DFT results

compound; case; functional; remark; ΔBE(Ga 2p3/2) vs. the substrate peak [eV]
clean GaN(10-10); "surface Ga atom (bonded to 3 N, and to Cl of the adsorbate; 0.1 Å below the adsorbate-free surface's top heavy atom; Ga-N 1.88 to 1.97 Å, Ga-adsorbate Cl 2.52 Å) beside intact adsorbed Si2Cl6, areal coverage of 1.01 per square nanometer"; HSE06 ΔSCF on r2SCAN+rVV10 geometries; "its lab check passed, but had no case like this; partly dissociated, with a bond stretched by over 18%; at best metastable, as a reacted form is lower"; 1.49